(100) MnVO4 surface (Cmmm, #65), 6.3 Å slab
functional: GGA-PBEsol
work function: 6.15 eV

(100) Fe2SeTe surface (Pmmn, #59), 5.8 Å slab
functional: GGA-PBEsol
mean NN distance: 2.359 Å
vertical distance between the film's topmost and bottommost nuclei: 4.114 Å
shortest interatomic distance: 2.280 Å